Simulation summary

TaTi7N4 [Immm], two dopants in close proximity by r2SCAN (remark: doubtful) → E(pair) − E(isolated defects) 0.125 eV
ZrAgAl(11-20) surface [P-6m2], 4.5-Å-thick slab by r2SCAN+rVV10+SOC → density of states N(E) averaged over approximately E_F ± 0.2 eV 1.300 states/eV per atom
BaBF5 [Pmn21], (100) surface, 7.4 Å film by PBEsol → ionisation energy 7.92 eV
delafossite AgAlO2 [R-3m], point defect Ru_Ag, 1 in every 7 substituted by r2SCAN (remark: doubtful: differences from other cells or methods may come from unequal k-meshes, smearings or other settings) → largest atomic spin magnetic moment 1.735 μB
TiSiGe [Pm] by HSE06 → VRH shear modulus G 101.5 GPa, Hill-averaged Young's modulus 242.7 GPa, Poisson's ratio ν_H in the Hill approximation 0.195, longitudinal acoustic velocity (polycrystalline average) 6.981 km s⁻¹, v_t (polycrystal) 4.295 km s⁻¹, Debye temperature from elastic wave velocities 572.9 K
Hf5RuRh4(1 1 0) surface [P4/mmm], 9.3-Å-thick slab by GAM → density of states N(E) averaged over approximately E_F ± 0.2 eV 0.658 states/eV per atom
Ba2GaAl4Si3 [P-4m2], point defect Ba_Ga[0], 40-atom host supercell by r2SCAN → mean outward NN displacement Δr around the defect 0.302 Å, largest host-atom relaxation distance 0.302 Å
RhAg2In [P4/mmm], point defect v_Ag[0], 32-atom host supercell by PBEsol → density of states N(E) averaged over approximately E_F ± 0.4 eV 0.300 states/eV per atom
MoCu4(1 1 0) surface [I4/mmm], 3.6-Å-thick slab by HSE06 (remark: doubtful: it includes the strain energy of another functional's geometry) → surface energy σ 1.66 J m-2
Ag2MoBr6 [R-3], nanosheet, 1-layer slab by optB86b-vdW+SOC → calculated bandgap 0.00 eV
Hg2Zn4S5Se [P3m1], point defect v_Hg[0] (site 2 of 2), 36-atom host supercell by PBEsol (remark: doubtful: the moment doesn't fit the electron count, so bands are partly filled on this k-mesh) → calculated largest E_g near the Fermi energy 0.606 eV, calculated HOMO-LUMO energy gap ΔE_HL 0.000 eV
Pd3Sb2 [Ibam] by MACE-MPA-0 (machine-learned potential) (remark: without LO-TO splitting) → ω_max(Γ) 249 1/cm
Sr2CuO2ClBr [I4mm] by MACE-MPA-0 (machine-learned potential) → bulk modulus B_0 49 GPa
CdAs2 [I4122], point defect W_Cd, 1 in every 8 substituted by r2SCAN → lattice parameter a 8.068 Å, lattice parameter c 4.581 Å, average of the 4 shortest interatomic distances from the doping site 2.526 Å, volumetric strain based on volume per atom -2.263 %
Li3ClI2(1 0 0) surface [Imm2], 8.6-Å-thick slab by BEEF-vdW (remark: doubtful: it includes the strain energy of another functional's geometry) → surface energy σ 0.18 J m-2
Mo2Ru3Ni [P3m1] by HSE06 → calculated bandgap 0.00 eV